First-principles data

When the reaction O-[C3H9Si]* + SiH(NMe2)3 → O-SiH(NMe2)2* + [C3H9Si]NMe2 (SiH(NMe2)3 = tris(dimethylamino)silane) at a full inhibitor layer of (dimethylamino)trimethylsilane (bound by SiMe3(NMe2) + H* → SiC3H9* + C2H7N; 2.8 per nm²), less one molecule per cell, on a-SiO₂ slab with 4.1 surface OH per nm² (1.45 nm² slab cell, gas phase at 10 Pa) is calculated with transition-state theory on rev-vdW-DF2//r2SCAN+rVV10 (remark: not checked against measurements; one patch of a glass that a learned potential made; the slab has a lower form; with estimated vibrations), the log₁₀ of the net reaction rate per surface site (s⁻¹) at 150 °C, side reactions ignored is -26.2, the log₁₀ of the net reaction rate per surface site (s⁻¹) at 250 °C, side reactions ignored is -21.8 and the log₁₀ of the net reaction rate per surface site (s⁻¹) at 350 °C, side reactions ignored is -18.7.
We ran transition-state theory on optB88-vdW//r2SCAN+rVV10 on the reaction O-H* + Hf(MeCp)2Me2 → O-Hf(MeCp)Me2* + MeCpH (Hf(MeCp)2Me2 = dimethylbis(methylcyclopentadienyl)hafnium) at a full inhibitor layer of bis(dimethylamino)dimethylsilane (bound by SiMe2(NMe2)2 + H* → SiC4H12N* + C2H7N; 1.7 per nm²) on a-HfO₂ slab with 6.7 surface OH per nm² (1.19 nm² slab cell, gas phase at 10 Pa) (remark: not checked against measurements; a higher saddle may lie on the way; a surface atom is drawn up, over an unknown barrier; an unconfirmed saddle; crowded by its periodic images; one patch of a glass that a learned potential made; with estimated vibrations) and found that its log₁₀ of the net reaction rate per surface site (s⁻¹) at 150 °C, side reactions ignored is -27.8, its log₁₀ of the net reaction rate per surface site (s⁻¹) at 250 °C, side reactions ignored is -23.0 and its log₁₀ of the net reaction rate per surface site (s⁻¹) at 350 °C, side reactions ignored is -19.7.
When the reaction Hf(MeCp)2Me(OMe) → C14H19HfO* + H* (by C-H scission; Hf(MeCp)2Me(OMe) = methoxo(methyl)bis(methylcyclopentadienyl)hafnium) at a full inhibitor layer of pyridine (bound by pyridine → pyridine*; 2.5 per nm²) on clean Ru(0001) (1.57 nm² slab cell, gas phase at 10 Pa) is calculated with transition-state theory on r2SCAN+rVV10 (remark: not checked against measurements; assumes that the H is carried off; the inhibitors move aside, over an unknown barrier; with estimated vibrations), the log₁₀ of the net reaction rate per surface site (s⁻¹) at 150 °C, side reactions ignored is -7.0, the log₁₀ of the net reaction rate per surface site (s⁻¹) at 250 °C, side reactions ignored is -6.5 and the log₁₀ of the net reaction rate per surface site (s⁻¹) at 350 °C, side reactions ignored is -6.1.
We ran transition-state theory on ωB97M-V//r2SCAN+rVV10 on the reaction N-H* + MoO2Cl2 → N-MoO2Cl* + HCl at a full inhibitor layer of CF3COOH (bound by CF3COOH + NH2* → C2O2F3* + NH3; 3.4 per nm²), less one molecule per cell, on amorphous Si₃N₄ film surface with NH₂ and NH site densities of 4.3 and 4.3 nm⁻², respectively (1.16 nm² slab cell, gas phase at 10 Pa) (remark: not checked against measurements; its edge-sharing tetrahedra may be unusually reactive; one patch of a glass that a learned potential made; the slab has a lower form; with estimated vibrations) and found that its log₁₀ of the net reaction rate per surface site (s⁻¹) at 250 °C, side reactions ignored is -2.4, its log₁₀ of the net reaction rate per surface site (s⁻¹) at 400 °C, side reactions ignored is -2.0 and its log₁₀ of the net reaction rate per surface site (s⁻¹) at 550 °C, side reactions ignored is -1.8.
When the reaction Mo(CO)6 → Mo(CO)5* + CO at a full inhibitor layer of trichloro(propyl)silane (bound by Si(nPr)Cl3 + H* → SiC3H7Cl2* + HCl; 2.7 per nm²), less one molecule per cell, on a-Al₂O₃ slab with 7.2 surface OH per nm² (1.11 nm² slab cell, gas phase at 10 Pa) is calculated with transition-state theory on rev-vdW-DF2//r2SCAN+rVV10 (remark: not checked against measurements; an unconfirmed saddle; one patch of a glass that a learned potential made; the separated products may be too high; the slab has a lower form; with estimated vibrations), the log₁₀ of the net reaction rate per surface site (s⁻¹) at 150 °C, side reactions ignored is -11.8, the log₁₀ of the net reaction rate per surface site (s⁻¹) at 250 °C, side reactions ignored is -9.7 and the log₁₀ of the net reaction rate per surface site (s⁻¹) at 350 °C, side reactions ignored is -8.2.
We ran transition-state theory on rev-vdW-DF2//r2SCAN+rVV10 on the reaction Mo(cht)(CO)3 → Mo(cht)(CO)3* (between the inhibitors; Mo(cht)(CO)3 = tricarbonyl(cycloheptatriene)molybdenum) at a full inhibitor layer of 3-hexyne (bound by hexyne → C6H9* + ½ H2; 3.4 per nm²), less one molecule per cell, on bare W(110) (1.48 nm² cell, gas at 10 Pa) (remark: not checked against measurements; from a constrained structure, not a true saddle; the top may be a constrained point on the way into the layer; with estimated vibrations) and found that its log₁₀ of the net reaction rate per surface site (s⁻¹) at 150 °C, side reactions ignored is -2.3, its log₁₀ of the net reaction rate per surface site (s⁻¹) at 250 °C, side reactions ignored is -2.8 and its log₁₀ of the net reaction rate per surface site (s⁻¹) at 350 °C, side reactions ignored is -3.1.